Calculated properties

- amorphous SiO2 with 4.1 OH per nm², reaction O-[C4H12NSi]* + Ru(acac)3 → O-Ru(acac)2* + [C4H12NSi]acac (Ru(acac)3 = tris(acetylacetonato)ruthenium) at a full inhibitor layer of bis(dimethylamino)dimethylsilane (bound by SiMe2(NMe2)2 + H* → SiC4H12N* + C2H7N; 2.1 per nm²), less one molecule per cell,, 1.45 nm² cell, gas at 10 Pa: transition-state theory on optB88-vdW//r2SCAN+rVV10 (remark: not checked against measurements; one patch of a glass that a learned potential made; the reference layer relaxed to a lower form; the slab has a lower form; with estimated vibrations) log10 of the net rate per site in s⁻¹ at 150 °C, for this reaction in the absence of competing ones -32.3, log10 of the net rate per site in s⁻¹ at 250 °C, for this reaction in the absence of competing ones -24.3, log10 of the net rate per site in s⁻¹ at 350 °C, for this reaction in the absence of competing ones -20.9